Compound & Symmetry & System & Method & Remark & Top optical phonon [cm-1] \\
\hline
SrPbBi$_{2}$ & P4/mmm & - & PBEsol & without LO-TO splitting & 124 \\
B2 HfRu & - & -1.5% uniaxial strain along [111] & r2SCAN & without LO-TO splitting & 180 \\
La4SbTe3 & Cmmm & - & HSE06 & without LO-TO splitting & 156 \\
MgO$_{4}$ & P2/m & - & LDA & doubtful: it relaxed to a cell whose proportions differ from the given one's by over 8%; without LO-TO splitting & 1464 \\